Calculated properties

formula & case & theory & remark & ⁷¹Ga C_Q [MHz] \\
\hline
amorphous InGaZnO4 with a low mass density of 5.24 g cm⁻³ & Ga atom (bonded to 4 O; 3.04 Å from the defect) at an O vacancy holding two H (charge +2; as one H on metal and a hydroxyl; the missing O was bonded to 2 Ga and 1 Zn; nearest metals Ga at 1.7 Å, Ga at 1.9 Å, In at 4.0 Å, Ga at 4.0 Å and Zn at 4.2 Å) & HSE06 on r2SCAN geometries & such values missed their lab check; a learned potential made the glass & -33.0 \\